{"compound": "rutile germania", "space_group": "P42/mnm, No. 136", "system": "H_{i}, charge +1", "method": "r²SCAN", "shortest H–Ge interatomic distance [Å]": 2.27, "H–Ge stretching force constant for the nearest Ge atom [eV/Å²]": 3.1, "d(H–O) for the 5th–6th nearest O atoms [Å]": 2.28, "H–O stretching force constant for the 5th to 6th nearest O atoms [eV/Å²]": -0.4, "distance from H to each of its 2nd to 3rd closest Ge neighbors [Å]": 2.40, "H–Ge stretching force constant for the 2nd to 3rd nearest Ge atoms [eV/Å²]": 2.5}